cyclo[C(CHCH₂)CCHCHCH]* + * → cyclo[C(CHCH₂)CCCHCH]* + H* over Ru(101̄5) by rev-vdW-DF2 => d(C–H) at the transition state for the bond being cleaved 1.58 Å, ν_imag of the transition state (magnitude, slab frozen) 832 1/cm, net Bader charge of the adsorbate at the transition state -0.94 e, ZPE difference between transition state and initial state -0.14 eV